* Au5AgGa (P4/mmm): DFT-HSE06 (remark: doubtful) density of states within about 0.2 eV of the Fermi level 0.253 states/eV per atom
* Nb2Cr3Mo (R-3m): MN15-L density of states within about 0.2 eV of the Fermi level 1.131 states/eV per atom
* AuCu3In2 (Amm2): r2SCAN+SOC density of states within about 0.2 eV of the Fermi level 0.218 states/eV per atom
* SrCaPtCu (F-43m): SG4 density of states within about 0.2 eV of the Fermi level 0.526 states/eV per atom, mean Fermi velocity 5.964 10⁵ m/s